Simulation summary

| Formula | System | Theory | Remark | ¹¹⁵In quadrupole coupling C_Q (eQV_zz/h) [MHz] | Quadrupolar asymmetry |
|---|---|---|---|---|---|
| a-InGaZnO4 obtained at a quenching rate of 3 K ps⁻¹ | In atom (with a share of the trapped electrons; neighbours O at 2.17, 2.18, 2.32, 2.37 and 2.44 Å; nearest metal Zn at 2.65 Å; 1.87 Å from the defect) at an O vacancy (charge 0; the missing O was bonded to 2 In, 1 Ga and 1 Zn; nearest metals Zn at 1.5 Å, In at 1.9 Å, Ga at 2.1 Å, In at 3.0 Å and Ga at 3.6 Å) | LAK on r2SCAN geometries | such values missed their lab check, which had only other elements; a learned potential made the glass; includes a lasting rearrangement of the glass | -249 | 0.60 |